compound  symmetry  case  method  remark  result
Al₃Nb (niobium trialuminide)  I4/mmm  Al-site Mg (Mg_Al), 2b sublattice of Al, Strukturbericht D0_22  RPBE  not checked against measurements  formation energy relative to that of Mg's most stable site (extreme Al-rich limit, where a native defect costs no energy) 0.96 eV; formation energy relative to that of Mg's most stable site (extreme Nb-rich limit, where a native defect costs no energy) 0.00 eV; formation energy relative to that of Mg's most stable site (chemical potentials midway between their two extremes) 0.00 eV
Ni₂Al₃  P3̄m1  Al-site Mg (Mg_Al), Al site, Wyckoff position 2d  RPBE  not checked against measurements  formation energy relative to that of Mg's most stable site (extreme Ni-rich limit, where a native defect costs no energy) 0.00 eV; formation energy relative to that of Mg's most stable site (extreme Al-rich limit, where a native defect costs no energy) 0.27 eV; formation energy relative to that of Mg's most stable site (chemical potentials midway between their two extremes) 0.00 eV
CuAl  C2/m  Mg on Cu's site, the 2a Cu site, cell with β = 125°  RPBE  not checked against measurements  formation energy relative to that of Mg's most stable site (extreme Cu-rich limit, where a native defect costs no energy) 1.21 eV; formation energy relative to that of Mg's most stable site (extreme Al-rich limit, where a native defect costs no energy) 0.41 eV; formation energy relative to that of Mg's most stable site (chemical potentials midway between their two extremes) 0.81 eV
Al3Zr  I4/mmm  Mg on Al's site, the 4c Al site, D023 structure  RPBE  not checked against measurements  formation energy relative to that of Mg's most stable site (extreme Al-rich limit, where a native defect costs no energy) 1.10 eV; formation energy relative to that of Mg's most stable site (extreme Zr-rich limit, where a native defect costs no energy) 0.17 eV; formation energy relative to that of Mg's most stable site (chemical potentials midway between their two extremes) 0.17 eV
Mo₃Al  Pm3̄n  Mo-site Mg (Mg_Mo)  PBEsol  not checked against measurements  formation energy relative to that of Mg's most stable site (extreme Mo-rich limit, where a native defect costs no energy) 1.93 eV; formation energy relative to that of Mg's most stable site (extreme Al-rich limit, where a native defect costs no energy) 0.00 eV; formation energy relative to that of Mg's most stable site (chemical potentials midway between their two extremes) 0.57 eV
NiAl (nickel monoaluminide)  Pm3̄m  Al-site Mg (Mg_Al)  RPBE  not checked against measurements  formation energy relative to that of Mg's most stable site (extreme Ni-rich limit, where a native defect costs no energy) 0.00 eV; formation energy relative to that of Mg's most stable site (extreme Al-rich limit, where a native defect costs no energy) 0.00 eV; formation energy relative to that of Mg's most stable site (chemical potentials midway between their two extremes) 0.00 eV
RhAl (rhodium aluminide)  Pm3̄m  Al-site Mg (Mg_Al)  PBEsol  not checked against measurements  formation energy relative to that of Mg's most stable site (extreme Rh-rich limit, where a native defect costs no energy) 0.00 eV; formation energy relative to that of Mg's most stable site (extreme Al-rich limit, where a native defect costs no energy) 0.00 eV; formation energy relative to that of Mg's most stable site (chemical potentials midway between their two extremes) 0.00 eV
Al3Ti  I4/mmm  Mg on Al's site, the 2b Al site, D022 structure  PBEsol  not checked against measurements  formation energy relative to that of Mg's most stable site (extreme Al-rich limit, where a native defect costs no energy) 1.17 eV; formation energy relative to that of Mg's most stable site (extreme Ti-rich limit, where a native defect costs no energy) 0.00 eV; formation energy relative to that of Mg's most stable site (chemical potentials midway between their two extremes) 0.00 eV